DFT results

At the PBEsol on r2SCAN geometries level, In on Pd's site in amorphous Pd80Si20 (mean over sites) (remark: not checked against measurements; a learned potential made the glass; only 2 sites gave a value; sites were chosen for an easy hop of the host's atom) shows a binding energy of the solute–V_Pd pair at neighbouring sites (positive = bound) of 0.16 eV.